Simulation summary

At the DFT (PBEsol) level, SrLaAgSe3 in Cmcm shows a theoretical smallest direct gap of 1.761 eV.